Simulation summary

With ωB97M-V//ωB97X-D3(BJ), we obtain for the gas-phase dissociation InCl2(Me-amd)⁻ → InCl2 + Me-amd⁻ (Me-amd: N,N'-dimethylacetamidinato) (remark: not checked against measurements) a D(0 K) of 2.92 eV.
With ωB97M-V/SMD//B3LYP-D4, we obtain for the second intermediate in the aqueous cleavage of the Al-N bond of Al(OH)2(H2O)-NHAl(OH)2(H2O) (a cluster model of AlN) by H2O2 (keeping its O-O bond) (3 further explicit waters, etchant at 1 mol/L, a path on which the metal first binds the new group; at this point: with the bond whole and a new group other than water on the metal) a WBI of the Al–N bond to the leaving group of 0.47, an IAO charge on the central Al atom of 1.48 e and a q_IAO(leaving N) of -1.05 e.
Calculations on chlorine incorporated in place of oxygen in an amorphous oxide of In, Ga and Zn in the atomic ratio 1:1:4 (at an O site originally bonded to Ga at 1.85 Å, Ga at 1.85 Å, Zn at 1.92 Å, Fermi level at the conduction band minimum, against ½Cl2 and ½O2) with HISS (remark: a learned potential made the glass; not checked against measurements; one site in one model; includes a lasting rearrangement of the glass) yield an E^f (q = -1) of 3.82 eV.
Calculations on As at an interstitial site (As_i) in o-hafnium oxide (#29) (in the lowest form on its migration path) with DFT (PBEsol) (remark: a rival form or path lies close; not checked against measurements) yield a lowest principal value of the force dipole tensor at defect charge q = -1, Fermi level at the top of the valence band (positive when it dilates the crystal) of 19.8 eV, a middle principal elastic dipole moment at charge -1, Fermi level at VBM (sign convention: positive expands the crystal) of 32.8 eV and a largest principal value of the elastic dipole tensor in charge state -1 with the Fermi level at the VBM (positive for lattice expansion) of 37.4 eV.
Calculations on Ge diffusion by exchange with a vacancy in scandium trialuminide (#221) (on Al's site, paired with a vacancy of Al) with PBEsol on r²SCAN geometries (remark: not checked against measurements) yield a solute–vacancy binding energy (positive = attractive) of 0.24 eV.
With r²SCAN+rVV10, we obtain for a surface Ru atom (bonded to 2 H and 9 Ru; level with the adsorbate-free surface's top heavy atom) beside reacted ClF3 (split into ClF2 (on Ru) and F (on Ru)) on H/Ru(0001) (1 ML, fcc hollow) (coverage 0.99 per nm²) (remark: other products may be lower) a d(Ru–H) of 1.88 Å, a min. Ru-Ru bond distance of 2.55 Å and a Ru-Ru bond length (max) of 2.72 Å.
With transition-state theory on r²SCAN+rVV10, we obtain for HfCl4 adsorbed on a full inhibitor layer of aniline (bound by aniline + OH* → C6H6N* + H2O; 2.3 per nm²) on hydroxylated m-ZrO2(-111) slab carrying 4.5 bridging OH per nm² (1.33 nm² cell, gas at 10 Pa) (remark: not checked against measurements; with estimated vibrations) a base-10 logarithm of the equilibrium fractional coverage of the intact adsorbate at 250 °C, without reactions of 0.0.
With transition-state theory on r²SCAN+rVV10, we obtain for the reaction MoCl5 → MoCl3* + Cl* + Cl* (in which further bonds part too) on bare C54-TiSi2(001) (1.57 nm² cell, gas at 10 Pa) (remark: this method missed its lab check on sticking probabilities; other bonds change too; the slab has a lower form) a common logarithm of the net per-site reaction rate in s⁻¹ at 150 °C, competition from other reactions ignored of 4.2, a common logarithm of the net per-site reaction rate in s⁻¹ at 250 °C, competition from other reactions ignored of 4.1, a common logarithm of the net per-site reaction rate in s⁻¹ at 350 °C, competition from other reactions ignored of 4.0 and a common logarithm of the net per-site reaction rate in s⁻¹ at 450 °C, competition from other reactions ignored of 3.8.
With ωB97M-V//ωB97X-D3(BJ), we obtain for the reaction ZrCl2I(g) + e⁻ → ZrCl2⁻(g) + I(g) (remark: not checked against measurements; includes a large, rough spin-orbit shift) a thermochemical reaction threshold ΔE(0 K) of 2.13 eV.
With transition-state theory on HSE06-D3(BJ)//r²SCAN+rVV10 with a ωB97M-V cluster correction, we obtain for the etch step (*Si)2Si(OH)2 + H2O(g) + NH3(g) → (*Si)Si(OH)3 + *SiH + NH3(g) (H2O breaking the Si-Si back bond, with NH3 as the proton's relay; once the site has reacted with 1 H2O) on Si(111) terminated with one H per outermost Si atom (1.15 nm² cell) (remark: r2SCAN+rVV10 missed its lab check on barriers; a higher saddle may lie on the way) a log10 of the surface reaction rate constant in s⁻¹ at 25 °C, from the adsorbed state of -6.7, a log10 of the surface reaction rate constant in s⁻¹ at 250 °C, from the adsorbed state of 1.2 and a log10 of the surface reaction rate constant in s⁻¹ at 600 °C, from the adsorbed state of 5.5.
Calculations on a free pair of neutral nitrogen and xenon atoms (lowest electronic state found, head-on collision, by centre-of-mass energy) with scalar-relativistic r²SCAN (remark: not checked against measurements) yield a classical turning point at 1000 eV of 0.460 Å and a classical turning point at 3000 eV of 0.2939 Å.
Calculations on the aqueous Si(SiH3)3–F + H2O reaction (Si–F cleavage, cluster model of Si following a halogen etch) (3 further explicit waters, in pure water, associative path) with ωB97M-V/C-PCM//B3LYP-D4 (remark: this method missed its lab check) yield a ΔG‡(25 °C, largest rise from reactants or any earlier minimum) of 89.4 kJ mol⁻¹ and a decadic logarithm of the Eyring–Polanyi rate per bond in s⁻¹ at 25 °C in neat water of -2.9.